Computed values

Crystal	Symmetry	Method	Remark	net magnetization [Bohr magnetons per atom]
MgHf2CoNi2Sb3	I-4m2	r2SCAN	-	0.00
Y4ON3	C2/m	r2SCAN	-	0.00
Li3PtGe3	P-4m2	PBEsol	-	0.00
YSc7O8	Fm-3m	r2SCAN	-	0.00
SrRu2Rh2B4	P-4	r2SCAN	-	0.00
Sc3BiSb2	Cmcm	r2SCAN	-	0.00
NiAs-type IrSn	-	r2SCAN+rVV10	-	0.00
YScTe6	Amm2	r2SCAN+rVV10	-	0.00
BaCu6O4	Pbcn	r2SCAN+U	-	0.00
CdGeN2	Pna21	r2SCANh	-	0.00
KAgSnS3	Pc	r2SCAN	-	0.00
SrSn3S4	R3	r2SCAN+rVV10	-	0.00
RaSiO3	P-1	r2SCAN	-	0.00
CsSbTe4	P21/m	r2SCAN+rVV10	-	0.00
Bi2In4S9	P21/m	r2SCAN+rVV10	-	0.00
Sc6AsSe5	C2/m	r2SCAN	-	0.00
Hf2B2N	R-3m	r2SCAN	-	0.00
majindeite (Mg2Mo3O8)	-	HSE06	-	0.00
V9CON7	P-6m2	r2SCAN	-	0.00
VN	R3m	r2SCAN	the magnetic order is undecided	0.00
AgCu2VSe4	P-42m	r2SCAN	-	0.00
La3AlO	Pm-3m	r2SCAN	-	0.00
CrF2	P21/c	HSE06	-	0.00
UB12	Fm-3m	r2SCAN	-	0.00
PbCdTe2	P-421m	r2SCAN+rVV10	-	0.00
Sc3CO2	Immm	r2SCAN	-	0.00
Tl2InTaSe4	I-42m	r2SCAN+rVV10	-	0.00
TlIn2I3	P-3m1	r2SCAN+rVV10	-	0.00
GaPHI	P3m1	r2SCAN+rVV10	-	0.00
YTc5Si	Amm2	r2SCAN	-	0.00
Ag2MgSiTe4	Pmn21	r2SCAN	-	0.00
PuV4O12	Pbcn	r2SCAN	the magnetic order is undecided	0.24